* Zr migration along the Σ9 (221)[1-10] symmetrical tilt grain boundary in fcc Cu: PBEsol (remark: the same calculation in r2SCAN missed its lab check) ΔE for moving the solute from its most stable bulk Cu site to the segregation site (negative = downhill) -0.94 eV